Calculated properties

formula & symmetry & system & method & theoretical E$_{gap}$ [eV] \\
\hline
Cu4Zn2SiGeS8 & Pm & on the lattice of Cu4Cd2SiGeS8 & HISS & 2.52 \\
Ba3TaNbO8 & R3m & - & hybrid DFT (HSE06) & 6.10 \\